* SrPtIn in Pnma, orthorhombic: r²SCAN rms displacement of In along the a axis at 298 K 0.098 Å, √⟨u_b²⟩ of In at 298 K 0.096 Å, rms displacement of In along c at 298 K 0.092 Å
* V2C in Pbcn: r²SCAN plasma frequency ω_p 2.5 eV, root-mean-square Fermi velocity 0.24 ×10⁶ m/s, N(E_F) for both spins 0.46 per eV per atom, electron–phonon coupling constant λ 0.31, electron–phonon transport coupling constant λ_tr 0.31, energy below which phonons contribute 50% of the transport coupling constant λ_tr 29 meV
* CdSiP2 (cadmium silicon phosphide) in I-42d, tetragonal, P 2p3/2 core level: HSE06 binding energy E_B (E_VBM = 0) 127.89 eV
* Mg2Ga2Se3S2 in P-3m1, trigonal: r²SCAN+rVV10 V/N 22.0 Å3/atom
* AgPdAsO6 in P-31c, trigonal: HSE06 electronic contribution to the dielectric constant 18.4, refr. index 4.29, optical anisotropy Δn 0.891, reflectance R (hν < E_g) 0.387, optical polarizability 20.1 Å³ per formula unit
* BiInSe3 in R3m: r²SCAN Fröhlich coupling constant α_h 1.3, Fröhlich α for electrons 0.63
* BaGaH5 in P21, monoclinic, holes: HSE06+SOC 900 K Seebeck coefficient when doped to 1e+18 carriers per cubic centimeter 648 uV/K, 900 K Seebeck coefficient when doped to 1e+19 carriers per cubic centimeter 451 uV/K, 900 K Seebeck coefficient when doped to 1e+20 carriers per cubic centimeter 259 uV/K, 900 K Seebeck coefficient when doped to 1e+21 carriers per cubic centimeter 107 uV/K
* Pb2(HF2)(PF6)F2 in P-1, triclinic: r²SCAN+rVV10 formation energy relative to the convex hull 0.0 meV per atom, crystal binding energy relative to isolated atoms 4.13 eV per atom, ρ_calc 5.91 g/cm³, energy of formation including the spin-orbit interaction -2.577 eV per atom
* LiNbO3-type zinc metagermanate, O 1s core level, reference: IrO2, in space group 136: r²SCAN binding energy E_B (E_VBM = 0) 528.82 eV, XPS binding energy shift -1.18 eV, initial-state CLS -2.85 eV, final-state contribution to the core-level shift 1.68 eV
* Rb2K2HgSb2 in R-3m, rhombohedral: r²SCAN+rVV10 vibrational Helmholtz free energy at 50 K 12 meV per atom, vibrational Helmholtz free energy at 100 K 1 meV per atom, vibrational Helmholtz free energy at 200 K -37 meV per atom, vibrational Helmholtz free energy at 298 K -86 meV per atom, vibrational Helmholtz free energy at 600 K -283 meV per atom, vibrational Helmholtz free energy at 1000 K -603 meV per atom
* LaNiSn2 in Cmcm, orthorhombic: r²SCAN (remark: without LO-TO splitting) highest optical phonon frequency at Γ 237 cm⁻¹
* CaMn2P2 in P-3m1, at 600 K: r²SCAN third- to second-order force ratio F_3/F_2 in percent at classical thermal displacements 26, Γ_4ph as a percentage of Γ_total for heat-carrying phonons 8, percentage contribution of tunneling to thermal conductivity 3
* Ba2Hf3S8 in C2/m, monoclinic: r²SCAN+rVV10 (remark: without LO-TO splitting) highest optical phonon frequency at Γ 360 cm⁻¹
* CsTlY2S4 in P-6m2, hexagonal: r²SCAN+rVV10 rms atomic displacement of cesium per Cartesian direction at 0 K 0.044 Å, rms atomic displacement of thallium per Cartesian direction at 0 K 0.045 Å, rms atomic displacement of yttrium per Cartesian direction at 0 K 0.040 Å, rms atomic displacement of sulfur per Cartesian direction at 0 K 0.053 Å
* LiNbO3-type ZnTiO3 in R3c, electrons: r²SCAN+SOC 600 K Seebeck coefficient when doped to 1e+18 carriers per cubic centimeter -872 uV/K, 600 K Seebeck coefficient when doped to 1e+19 carriers per cubic centimeter -673 uV/K, 600 K Seebeck coefficient when doped to 1e+20 carriers per cubic centimeter -475 uV/K, 600 K Seebeck coefficient when doped to 1e+21 carriers per cubic centimeter -277 uV/K
* ordered In0.875Ga0.125P in F-43m, cubic: r²SCAN and r²SCAN+rVV10 static relative permittivity 12.5